Simulation summary

| Compound | Functional | Remark | lg(k_des/s⁻¹) at T = 200 °C | lg(k_des/s⁻¹) at T = 300 °C | lg(k_des/s⁻¹) at T = 400 °C |
|---|---|---|---|---|---|
| cyclo[C(CHCH3)CHCHCHCH] adsorbed on Ni/Si-terminated NiSi(010) (axes b < a < c) | detailed balance with unit sticking on rev-vdW-DF2 | this method missed its lab check on binding energies | -13.0 | -7.3 | -3.3 |
| AlHI₂ adsorbed on the Al-terminated Ni₂Al₃(10-11) surface | detailed balance with unit sticking on RPBE//rev-vdW-DF2 | the same calculation in rev-vdW-DF2 missed its lab check on binding energies | -2.1 | 1.2 | 3.5 |